{"formula": "Pt2S8Se2Sn3", "sg": "P3m1, No. 156", "xc": "HSE06+D3(BJ)", "theoretical E_gap [eV]": 1.0}
{"formula": "GaP", "sg": "Pa-3, No. 205", "case": "on the lattice of GaAs", "xc": "DFT (PBEsol)", "theoretical E_gap [eV]": 0.0, "measured": "GaP (F-43m): band gap = 2.24 eV (p-type)"}